Computed values

A surface Ru atom (bonded to O and 9 Ru, and to O of the adsorbate; 1.1 Å below the adsorbate-free surface's top heavy atom) beside the adsorbed product of the step MeOH → OMe* + H* (MeOH dissociates at a bond to H) on Ru(0001) with one hcp-bound O atom per four top-layer Ru atoms (2×2 periodicity) (areal coverage of 0.99 per square nanometer) was studied in r2SCAN ΔSCF on r2SCAN+rVV10 geometries (remark: the product may have lower forms), where its Ru 3d5/2 binding energy (referenced to the Fermi level, calibrated to one measured line) equals 280.27 eV, its binding energy offset of the ruthenium 3d5/2 photoemission peak from the substrate's own peak equals 0.27 eV, its initial-state contribution to the substrate-referenced ruthenium 3d5/2 binding-energy shift equals 0.33 eV and its Ru 3d5/2 core-level shift from the substrate line (final-state part only) equals -0.06 eV.